trigonal Cd3Be3S2Se4 (P3m1, no. 156) | vdW-DF3-opt1 | volume per atom 21 A^3/atom
rhombohedral Bi (R-3m), +1.6% biaxial strain in the (11-20) plane | r²SCAN | frequency of the lowest Γ-point optical mode (negative values denote imaginary frequencies) 88.72 cm-1
orthorhombic MoPd (Pmma, no. 51) | MACE-MPA-0 (machine-learned potential) | volume per atom 15 A^3/atom
monoclinic CuAgCdSiS2Te2 (C2, no. 5) | rev-vdW-DF2 | volume per atom 25 A^3/atom
orthorhombic Y3Cu2 (Cmmm, no. 65) | LDA | density of states within about 0.2 eV of the Fermi energy 1.062 states/eV per atom
rhombohedral ordered Ba0.5Sr0.5Te (R-3m, no. 166), +3% uniaxial deformation along [11-20], cell otherwise fixed | RS-DDH | calculated minimum direct band gap 3.295 eV
graphite (C) (P63/mmc, no. 194) | HSE03 | calculated bandgap energy 0.0 eV; vs expt.: band gap 0.0 eV (graphite, 0 K)
orthorhombic HfCuAl (Immm, no. 71), with the lattice vectors of HfCuZn | EV93 | density of states within about 0.2 eV of the Fermi energy 0.740 states/eV per atom
hexagonal BaZnGe (P-6m2, no. 187) | PBEsol | density of states within about 0.2 eV of the Fermi energy 0.542 states/eV per atom | Fermi velocity averaged over the Fermi surface 2.029 10⁵ m/s | isotropic shear modulus μ (Hill approximation) 30.98 GPa | modulus of elasticity (Hill average) 75.91 GPa | c11 98.69 GPa | c12 31.10 GPa
cubic ZrSi7 (Fm-3m, no. 225) | PBEsol | E_f 0.1 eV/atom
chalcopyrite CdSnAs2 (I-42d, no. 122), (110) plane strained biaxially by +1.6%, remaining dimensions unchanged | MACE-MPA-0+D3(BJ) (machine-learned potential) | frequency of the lowest Γ-point optical mode (negative values denote imaginary frequencies) 29.74 cm-1
rhombohedral Au2GaSb (R3m, no. 160) | HSE06 | E_f -0.1 eV/atom